Computed values

crystal & system & method & remark & P 2p3/2 BE (vs. E$_{F}$, one-point calibration to experiment) [eV] \\
\hline
bare Ru(0001) surface & P atom (bonded to 3 O and C) of intact adsorbed BuPO3H2, surface coverage 0.63 nm⁻² & r2SCAN ΔSCF on r2SCAN+rVV10 geometries & its lab check passed, but had no case like this & 133.92 \\